Computed values

Within PBE0-D3(BJ)//ωB97X-D3(BJ), the gas-phase dissociative ionization e⁻ + MnCp(CO)2(NCMe) → MnCp(CO)2⁺ + MeCN + 2 e⁻ (NCMe: acetonitrile) (remark: not checked against measurements; a ground state's spin is unsure) is found to have a thermochemical threshold energy at 0 K of 7.81 eV.
Within CCSD(T)//ωB97X-D3(BJ), the gas-phase dissociative electron attachment e⁻ + La(tBu)Cl2 → La(tBu)Cl + Cl⁻ (remark: not checked against measurements) is found to have a thermochemical threshold energy at 0 K of 1.80 eV.
the gas-phase dissociative ionization e⁻ + MeSH → SMe⁺ (rearranged) + H + 2 e⁻ (parent molecule: methanethiol) was studied in B2GP-PLYP-D3(BJ)//ωB97X-D3(BJ) (remark: not checked against measurements), where its thermochemical threshold energy at 0 K equals 11.46 eV.
the gas-phase dissociative ionization e⁻ + SeMe(tBu) → SeMe⁺ + tBu + 2 e⁻ was studied in PBE0-D3(BJ)//ωB97X-D3(BJ) (remark: not checked against measurements), where its thermochemical threshold energy at 0 K equals 11.15 eV.
Within CCSD(T)//ωB97X-D3(BJ), the gas-phase dissociative ionization e⁻ + Ti(NH2)3(NMe2) → Ti(NH2)3⁺ + NMe2 + 2 e⁻ (remark: not checked against measurements) is found to have a thermochemical threshold energy at 0 K of 9.86 eV.
Within B2GP-PLYP-D3(BJ)//ωB97X-D3(BJ), the gas-phase electron-impact dissociative ionization Cr(CO)4(PF3) + e⁻ → PF3⁺ + Cr(CO)4 + 2e⁻ (remark: not checked against measurements) is found to have a thermochemical threshold energy at 0 K of 13.02 eV.
Within CCSD(T)//ωB97X-D3(BJ), the gas-phase dissociative ionization e⁻ + ZnMe2(NHMe2) → ZnMe2 + HNMe2⁺ + 2 e⁻ (remark: not checked against measurements) is found to have a thermochemical threshold energy at 0 K of 8.78 eV.
the gas-phase dissociative ionization e⁻ + ScCl2(NMe2) → ScCl2 + NMe2⁺ (rearranged) + 2 e⁻ was studied in PBE0-D3(BJ)//ωB97X-D3(BJ) (remark: not checked against measurements), where its thermochemical threshold energy at 0 K equals 9.77 eV.
the gas-phase dissociative ionization e⁻ + GeCl(NMe2) → GeCl + NMe2⁺ (rearranged) + 2 e⁻ was studied in CCSD(T)//ωB97X-D3(BJ) (remark: not checked against measurements), where its thermochemical threshold energy at 0 K equals 9.16 eV.
the gas-phase dissociative electron attachment e⁻ + B(NH2)(NHtBu)2 → B(NH2)(NHtBu)⁻ + NHtBu was studied in B2GP-PLYP-D3(BJ)//ωB97X-D3(BJ) (remark: not checked against measurements), where its thermochemical threshold energy at 0 K equals 4.87 eV.
Cl⁻ formation from gaseous AsCl2(NiPr2) by electron-induced ion-pair dissociation, leaving AsCl(NiPr2)⁺ was studied in PBE0-D3(BJ)//ωB97X-D3(BJ) (remark: not checked against measurements), where its thermochemical threshold energy at 0 K equals 6.37 eV.
Within CCSD(T)//ωB97X-D3(BJ), the PtBr(CO)2 + Br⁻ channel of DEA to gaseous PtBr2(CO)2 (remark: not checked against measurements) is found to have a thermochemical threshold energy at 0 K of -0.39 eV.
Within B2GP-PLYP-D3(BJ)//ωB97X-D3(BJ), the gas-phase ion-pair formation e⁻ + W(CO)4(thf) → W(CO)3(thf)⁻ + CO⁺ + e⁻ (thf: tetrahydrofuran) (remark: not checked against measurements) is found to have a thermochemical threshold energy at 0 K of 15.08 eV.
the gas-phase ion-pair formation e⁻ + LaH(tBu)2 → La(tBu)2⁺ + H⁻ + e⁻ was studied in PBE0-D3(BJ)//ωB97X-D3(BJ) (remark: not checked against measurements), where its thermochemical threshold energy at 0 K equals 6.72 eV.
the gas-phase dissociative electron attachment e⁻ + SiF3(OSiMe3) → SiF3 + OSiMe3⁻ was studied in CCSD(T)//ωB97X-D3(BJ) (remark: not checked against measurements), where its thermochemical threshold energy at 0 K equals 3.34 eV.
the gas-phase ion-pair formation e⁻ + Hf(NMe2)(OH)2 → Hf(OH)2⁻ + NMe2⁺ (rearranged) + e⁻ was studied in B2GP-PLYP-D3(BJ)//ωB97X-D3(BJ) (remark: not checked against measurements), where its thermochemical threshold energy at 0 K equals 9.42 eV.
the gas-phase ion-pair formation e⁻ + SbMe2(OiPr) → SbMe(OiPr)⁺ + CH3⁻ + e⁻ was studied in PBE0-D3(BJ)//ωB97X-D3(BJ) (remark: not checked against measurements), where its thermochemical threshold energy at 0 K equals 9.55 eV.
the gas-phase dissociative ionization e⁻ + Co(CO)2(NO)(PMe3) → Co(CO)2(NO) + PMe3⁺ + 2 e⁻ was studied in PBE0-D3(BJ)//ωB97X-D3(BJ) (remark: not checked against measurements), where its thermochemical threshold energy at 0 K equals 9.38 eV.
the gas-phase dissociative electron attachment e⁻ + CrO2Et2 → CrO2Et⁻ (rearranged) + C2H5 was studied in ωB97M-V//ωB97X-D3(BJ) (remark: not checked against measurements; unsure, as CCSD(T) disagrees; the double hybrid and the other functionals disagree), where its thermochemical threshold energy at 0 K equals -0.74 eV.
Within ωB97M-V//ωB97X-D3(BJ), the gas-phase dissociative electron attachment e⁻ + Co(CO)(NO)(NMe3) → Co(CO)(NO)⁻ + NMe3 (remark: not checked against measurements; spin-contaminated) is found to have a thermochemical threshold energy at 0 K of -0.26 eV.
Within r²SCAN-D4//ωB97X-D3(BJ), the gas-phase dissociative ionization e⁻ + LaCl2(SMe) → LaCl2 + SMe⁺ (rearranged) + 2 e⁻ (remark: not checked against measurements) is found to have a thermochemical threshold energy at 0 K of 11.60 eV.
the gas-phase dissociative electron attachment e⁻ + ScCl2(NEt2) → ScCl2⁻ + NEt2 was studied in r²SCAN-D4//ωB97X-D3(BJ) (remark: not checked against measurements), where its thermochemical threshold energy at 0 K equals 2.36 eV.
Within PBE0-D3(BJ)//ωB97X-D3(BJ), the gas-phase ion-pair channel Sb(tert-butyl)Cl2 + e⁻ → SbCl2⁻ + tert-butyl cation + e⁻ (remark: not checked against measurements; a ground state's spin is unsure) is found to have a thermochemical threshold energy at 0 K of 7.09 eV.
the gas-phase dissociative ionization e⁻ + FeCpEt(CO)2 → FeEt(CO)2⁺ + Cp + 2 e⁻ was studied in ωB97M-V//ωB97X-D3(BJ) (remark: not checked against measurements), where its thermochemical threshold energy at 0 K equals 10.05 eV.